Calculated properties

| Compound | Space group | Theory | Result |
|---|---|---|---|
| calcium manganese oxide Ca2MnO4 | Pbam, No. 55 | r2SCAN+U | effective mass of electrons along the crystallographic c axis 0.94 mₑ; electron effective mass along the a axis 1.7 mₑ; me* along b 22 mₑ |
| potassium zirconium iodide K2ZrI6 | R-3, No. 148 | r2SCAN+rVV10 | in-plane electron effective mass m*ab 2.0 mₑ; effective mass of electrons along the crystallographic c axis 1.8 mₑ |
| KAsS3 | P21, No. 4 | r2SCAN+rVV10 | electron m* at 10° relative to the a axis 0.58 mₑ; me* along b 0.62 mₑ; me* at 10° from the ab-plane normal 0.99 mₑ |
| CaB4Se7 | Pmn21 | r2SCAN | electron effective mass along the a axis 0.29 mₑ; effective mass of electrons along the crystallographic c axis 1.2 mₑ; me* along b 4.3 mₑ |
| Er2B2O5Cl2 | Pbam | r2SCAN | effective mass of electrons along the crystallographic c axis 1.1 mₑ; electron effective mass along the a axis 1.4 mₑ; me* along b 2.0 mₑ |
| rubidium magnesium nickel fluoride Rb3MgNi2F9 | P-3m1, No. 164 | r2SCAN+U | in-plane electron effective mass m*ab 7.5 mₑ; effective mass of electrons along the crystallographic c axis 44 mₑ |
| C12H7LaN2O7 | Cc, No. 9 | r2SCAN+rVV10 | me* along b 1.6 mₑ; effective mass of electrons along the crystallographic c axis 2.2 mₑ |
| rubidium potassium calcium chloride Rb2KCaCl5 | Immm, No. 71 | r2SCAN+rVV10 | electron effective mass along the a axis 0.47 mₑ; effective mass of electrons along the crystallographic c axis 0.50 mₑ; me* along b 0.53 mₑ |